{"formula": "In2O3", "sg": "Pbcn", "xc": "r2SCAN+D4", "lowest zone-center optical phonon frequency (negative if imaginary) [cm^-1]": 96.05, "⟨ε_∞⟩": 4.648, "orientationally averaged refractive index in the long-wavelength limit": 2.156, "lab value": "In2O3 (Ia-3): electronic permittivity 4.08 (single crystal), refractive index 2.05 (298 K, at photon energy near the band gap)"}
{"formula": "In4Al2NAs5", "sg": "Pm", "xc": "PBEsol", "lowest zone-center optical phonon frequency (negative if imaginary) [cm^-1]": 37.97}
{"formula": "CsSiO6I", "sg": "P312, #149", "xc": "PBEsol", "lowest zone-center optical phonon frequency (negative if imaginary) [cm^-1]": 54.53, "⟨ε_∞⟩": 3.157, "orientationally averaged refractive index in the long-wavelength limit": 1.777, "n_e − n_o": -0.221}
{"formula": "CaTe", "sg": "P6_3/mmc, #194", "xc": "PBEsol", "lowest zone-center optical phonon frequency (negative if imaginary) [cm^-1]": 84.64, "κ_l,avg (300 K) [W/m-K]": 5.107, "κ_L perpendicular to c at room temperature [W/m-K]": 4.716, "lattice contribution to the c-axis thermal conductivity at room temperature [W/m-K]": 5.888, "κ_l,avg (300 K, no isotope scattering) [W/m-K]": 5.258}
{"formula": "Mn2CrSn", "sg": "F-43m, #216", "xc": "HSE06", "lowest zone-center optical phonon frequency (negative if imaginary) [cm^-1]": 134.6}
{"formula": "KRhF6", "sg": "R-3, #148", "case": "external pressure of 5 GPa", "xc": "PET-OMat-S (machine-learned potential)", "lowest zone-center optical phonon frequency (negative if imaginary) [cm^-1]": 97.84}
{"formula": "Mn2F3I", "sg": "Cm, #8", "xc": "rVV10", "remark": "not the ground state", "lowest zone-center optical phonon frequency (negative if imaginary) [cm^-1]": -43.36}
{"formula": "Sr6Ca2N4Se", "sg": "R3m", "case": "-0.8% biaxial strain in the (0001) plane", "xc": "HSE06", "lowest zone-center optical phonon frequency (negative if imaginary) [cm^-1]": 61.17}
{"formula": "3R-NbSe2", "sg": "R3m, #160", "xc": "optB88-vdW", "lowest zone-center optical phonon frequency (negative if imaginary) [cm^-1]": 126.0}
{"formula": "CaMg2Au3", "sg": "P4/mmm", "xc": "PBEsol", "lowest zone-center optical phonon frequency (negative if imaginary) [cm^-1]": 54.21}
{"formula": "tetragonal CHN", "sg": "I4mm, #107", "case": "external pressure of 6 GPa", "xc": "r2SCAN+D3(BJ)", "lowest zone-center optical phonon frequency (negative if imaginary) [cm^-1]": 326.0}
{"formula": "Ta2W", "sg": "I4/mmm", "xc": "PBEsol", "lowest zone-center optical phonon frequency (negative if imaginary) [cm^-1]": 149.4}
{"formula": "Al5InAs6", "sg": "P-31m, #162", "case": "uniaxially strained by -3% along [1-100]", "xc": "PBEsol", "lowest zone-center optical phonon frequency (negative if imaginary) [cm^-1]": 61.11}
{"formula": "La2PtAl3", "sg": "R-3m, #166", "case": "external pressure of 2 GPa", "xc": "r2SCAN", "lowest zone-center optical phonon frequency (negative if imaginary) [cm^-1]": 86.90}
{"formula": "Cd4LaY", "sg": "F-43m, #216", "case": "in the unit cell of Mg4LaY", "xc": "PBEsol", "lowest zone-center optical phonon frequency (negative if imaginary) [cm^-1]": 50.40}
{"formula": "NaTl2NbSe4", "sg": "I-42m, #121", "xc": "r2SCAN", "lowest zone-center optical phonon frequency (negative if imaginary) [cm^-1]": 24.66, "⟨ε_∞⟩": 6.901, "orientationally averaged refractive index in the long-wavelength limit": 2.627, "n_e − n_o": -0.237}
{"formula": "Rh2CdCu3", "sg": "Cmmm, #65", "xc": "PBEsol", "lowest zone-center optical phonon frequency (negative if imaginary) [cm^-1]": 112.7}
{"formula": "AgCd2GaSe4", "sg": "I-4, #82", "xc": "r2SCAN", "lowest zone-center optical phonon frequency (negative if imaginary) [cm^-1]": 36.43}
{"formula": "C15 TaV2", "sg": "Fd-3m, #227", "case": "ε_biax = -0.8% in the (111) plane", "xc": "HSE06", "lowest zone-center optical phonon frequency (negative if imaginary) [cm^-1]": 91.34}
{"formula": "Pb2MnO3", "sg": "Immm", "xc": "PBEsol", "remark": "not the ground state", "lowest zone-center optical phonon frequency (negative if imaginary) [cm^-1]": -75.69}
{"formula": "Tl3NbO4", "sg": "Imm2, #44", "case": "external pressure of 4 GPa", "xc": "PBEsol", "lowest zone-center optical phonon frequency (negative if imaginary) [cm^-1]": 31.18, "⟨ε_∞⟩": 6.263, "orientationally averaged refractive index in the long-wavelength limit": 2.502}
{"formula": "Zn2GeO4", "sg": "I-42m", "xc": "r2SCAN", "lowest zone-center optical phonon frequency (negative if imaginary) [cm^-1]": 139.1, "⟨ε_∞⟩": 3.350, "orientationally averaged refractive index in the long-wavelength limit": 1.830, "n_e − n_o": 0.014, "lab value": "Zn2GeO4 (R-3): refractive index 1.802 (at 589 nm, greatest principal value)"}
{"formula": "ZrTiCu", "sg": "Imma, #74", "xc": "PET-OMAD-S (machine-learned potential)", "lowest zone-center optical phonon frequency (negative if imaginary) [cm^-1]": -72.26}
{"formula": "InAl3P3As", "sg": "P3m1, #156", "case": "in the unit cell of GaAl3P3As", "xc": "r2SCAN", "lowest zone-center optical phonon frequency (negative if imaginary) [cm^-1]": 53.33, "⟨ε_∞⟩": 7.905, "orientationally averaged refractive index in the long-wavelength limit": 2.812, "n_e − n_o": 0.083}
{"formula": "InGa6P7", "sg": "Imm2, #44", "case": "ε_biax = +2.4% in the (001) plane", "xc": "r2SCAN", "lowest zone-center optical phonon frequency (negative if imaginary) [cm^-1]": 63.33, "⟨ε_∞⟩": 9.690, "orientationally averaged refractive index in the long-wavelength limit": 3.113}
{"formula": "SrAg2GaSi", "sg": "I4mm, #107", "xc": "SevenNet-0 (machine-learned potential)", "lowest zone-center optical phonon frequency (negative if imaginary) [cm^-1]": 63.15}
{"formula": "HfMoS3Te", "sg": "P3m1, #156", "case": "external pressure of 0.5 GPa", "xc": "rVV10", "lowest zone-center optical phonon frequency (negative if imaginary) [cm^-1]": 21.95}
{"formula": "Rh3PtAl4", "sg": "Pmmm, #47", "case": "external pressure of 3 GPa", "xc": "MACE-MPA-0 (machine-learned potential)", "lowest zone-center optical phonon frequency (negative if imaginary) [cm^-1]": 83.07}
{"formula": "MgTiNiCu", "sg": "F-43m", "xc": "MACE-MPA-0 (machine-learned potential)", "lowest zone-center optical phonon frequency (negative if imaginary) [cm^-1]": 101.6}
{"formula": "InGaAl2N4", "sg": "C2/m, #12", "case": "external pressure of 8 GPa", "xc": "r2SCAN", "lowest zone-center optical phonon frequency (negative if imaginary) [cm^-1]": 157.4}
{"formula": "CaCo2Si2", "sg": "I4/mmm, #139", "case": "ε_biax = -1.2% in the (001) plane", "xc": "PBEsol", "lowest zone-center optical phonon frequency (negative if imaginary) [cm^-1]": 219.7}
{"formula": "In4GaAs3Sb2", "sg": "R3m, #160", "case": "ε_biax = +0.5% in the (11-20) plane", "xc": "PET-OMAD-S (machine-learned potential)", "lowest zone-center optical phonon frequency (negative if imaginary) [cm^-1]": 26.10}